Simulation summary

an Al3V2(100) slab (P4/m) (film thickness 9.0 Å) was studied in HSE06 hybrid DFT, where its mean density of states in a window of roughly ±0.2 eV centred on E_F equals 0.466 states/eV per atom. a FeMnCaGe2(100) slab (I-4m2) (film thickness 3.9 Å) was studied in HSE12s, where its mean density of states in a window of roughly ±0.2 eV centred on E_F equals 0.333 states/eV per atom, its spin polarisation near the Fermi level equals 2.89 % and its largest atomic spin magnetic moment equals 4.098 μ_B. a Ga2Ni2Ca(100) slab (P4/nmm) (film thickness 8.2 Å) was studied in r2SCAN meta-GGA, where its mean density of states in a window of roughly ±0.2 eV centred on E_F equals 0.555 states/eV per atom. an AlIrMnNb(110) slab (F-43m) (film thickness 10.7 Å) was studied in GGA-PBEsol, where its mean density of states in a window of roughly ±0.2 eV centred on E_F equals 0.571 states/eV per atom, its spin polarisation near the Fermi level equals -14.38 % and its largest atomic spin magnetic moment equals 3.191 μ_B. an In2Ca4O(001) slab (I4_1/amd) (film thickness 6.8 Å) was studied in GGA-PBEsol (remark: doubtful), where its mean density of states in a window of roughly ±0.2 eV centred on E_F equals 0.825 states/eV per atom. Within r2SCAN+rVV10, a Ni9W4(10-11) slab (R-3m) (film thickness 11.8 Å) is found to have a mean density of states in a window of roughly ±0.2 eV centred on E_F of 1.063 states/eV per atom. The (110) surface of HfCu2In (Fm-3m) (4.5 Å film) was studied in BEEF-vdW, where its mean density of states in a window of roughly ±0.2 eV centred on E_F equals 0.715 states/eV per atom. NbTa2ZrN4 (P-6m2) was studied in HSE06 hybrid DFT, where its mean density of states in a window of roughly ±0.2 eV centred on E_F equals 0.169 states/eV per atom. Within r2SCAN+SOC, an ordered Ba0.5Sr1.5Zn(110) slab (P4mm) (film thickness 11.1 Å) (remark: doubtful) is found to have a mean density of states in a window of roughly ±0.2 eV centred on E_F of 1.042 states/eV per atom. Within r2SCAN meta-GGA, the (001) surface of Ag2Cu3Al2 (C2/m) (13.8 Å film) is found to have a mean density of states in a window of roughly ±0.2 eV centred on E_F of 0.253 states/eV per atom. a Ru3Ta5(110) slab (P4/mmm) (film thickness 11.2 Å) was studied in r2SCAN meta-GGA, where its mean density of states in a window of roughly ±0.2 eV centred on E_F equals 0.754 states/eV per atom. Within mTASK, OsRb2Cl4Br2 (I4/mmm) is found to have a mean density of states in a window of roughly ±0.2 eV centred on E_F of 0.494 states/eV per atom, a spin polarisation near the Fermi level of -100 % and a largest atomic spin magnetic moment of 1.709 μ_B. a Cd2Th(11-20) slab (P6/mmm) (film thickness 12.5 Å) was studied in r2SCAN meta-GGA (remark: doubtful), where its mean density of states in a window of roughly ±0.2 eV centred on E_F equals 0.855 states/eV per atom. Within HSEsol, a ZnAu4LaMg2(11-20) slab (R-3m) (film thickness 11.3 Å) (remark: doubtful) is found to have a mean density of states in a window of roughly ±0.2 eV centred on E_F of 0.481 states/eV per atom. Within GGA-PBEsol, a SnCd4S5(110) slab (I4/mmm) (film thickness 10.9 Å) is found to have a mean density of states in a window of roughly ±0.2 eV centred on E_F of 0.138 states/eV per atom. Within GGA-PBEsol, the (101) surface of Ba4CaZn (P4/mmm) (8.0 Å film) is found to have a mean density of states in a window of roughly ±0.2 eV centred on E_F of 1.926 states/eV per atom.